Computed values

r²SCAN run on amorphous InGaZnO4 (cooled at 3 K/ps), O atom (bonded to 2 Ga and 2 Zn; 3.43 Å from the defect) at interstitial H (charge -1; as a hydroxyl; nearest metals Ga at 2.4 Å, Ga at 2.5 Å, Zn at 2.5 Å, Ga at 2.6 Å and In at 2.7 Å) (remark: such values missed their lab check; a learned potential made the glass; metals trap two of the electrons, and in HSE06 such forms are almost never as stable as charge +1; includes a lasting rearrangement of the glass; the sign means little, as η is near 1) finished: ¹⁷O quadrupolar coupling constant C_Q = 2.49 MHz, electric field gradient asymmetry parameter = 0.98